{"formula": "Ag5Se3", "sg": "P-1", "xc": "r2SCAN", "calculated E_g [eV]": 0.00}
{"formula": "orthorhombic beryllium silicon nitride", "sg": "Pna2₁, No. 33", "xc": "r²SCAN, quasi-harmonic to first order", "mean linear thermal expansion coefficient at 300 K from r2SCAN [ppm/°C]": 3.5, "average linear thermal expansion coefficient from 300 to 1000 K calculated with r2SCAN [ppm/°C]": 5.9, "r2SCAN-calculated mean Grüneisen constant at 300 K": 0.95, "r2SCAN thermal pressure coefficient at 300 K [MPa/K]": 2.39}
{"formula": "LiAg₂Cl₃", "sg": "P3̄m1, No. 164", "xc": "r2SCAN", "compression modulus [GPa]": 42}
{"formula": "hexagonal FeInO₃", "sg": "P6₃/mmc, No. 194", "xc": "r²SCANh", "electronic band gap (r2SCANh hybrid meta-GGA) [eV]": 2.57, "offset of the lowest direct bandgap above the fundamental bandgap with the r2SCANh hybrid functional [eV]": 0.03}